Computed values

| compound | symmetry | theory | result | experimental value |
|---|---|---|---|---|
| Na2EuF6 | Amm2 | r2SCAN | local magnetic moment on Eu 5.57 μB | - |
| cubic Heusler Ni2MnGa | - | r2SCAN | local magnetic moment on Ni 0.56 μB; local magnetic moment on Mn 3.65 μB; local magnetic moment on Ga -0.03 μB | ordered moment = 0.24 μB (L2_1, for Ni, extrapolated to 0 K, polarised neutron scattering), ordered moment = 3.86 μB (L2_1, for Mn) |
| Cs2RbNpBr6 (cesium rubidium neptunium bromide) | P2_1/c, monoclinic | r²SCAN+rVV10 | local magnetic moment on Np 3.76 μB | - |
| C10H20CuN2O6 | P2_1/c, monoclinic | r²SCAN+rVV10 | local magnetic moment on Cu 0.67 μB | - |
| RbLiUCl5 (rubidium lithium uranium chloride) | C2/c, monoclinic | r²SCAN+U | local magnetic moment on U 2.72 μB | - |
| Nb2Co5GaB2 | P4/mbm | r2SCAN | local magnetic moment on Nb 0.12 μB; local magnetic moment on B -0.04 μB | - |
| CrNb3Se6 | P6322 | r2SCAN | local magnetic moment on Cr 3.10 μB | - |
| Rb2MnO4 (rubidium manganese oxide) | Pnma, orthorhombic | r²SCAN+U | local magnetic moment on Mn 0.82 μB | - |